Simulation summary

At the r²SCAN level, S on a lattice site in Ru (ruthenium) (space group No. 194) (supercell size: 96 sites) (remark: not checked against measurements) shows a stabilisation energy ΔE with respect to interstitial sulfur (any substituted host atom moved to the bulk) of 2.09 eV.